DFT results

compound	symmetry	functional	E_g (PBE0) [eV]
K5Br4Cl	I4/m, #87	PBE0	6.51